Computed values

formula  space group  method  remark  result
WMoSe2S2  P1  r²SCAN+D3(BJ)  doubtful  conduction-band effective mass 0.66 mₑ
Ba2Y2O5  C2/m  LDA  -  conduction-band effective mass 0.65 mₑ
antiperovskite Co3MgC  Pm-3m  PBEsol  -  V/N 10 Å3/atom
LaHf2Cu3In6  C2/m  AM05  doubtful: it includes the strain energy of another functional's geometry  ΔE_f -0.1 eV per atom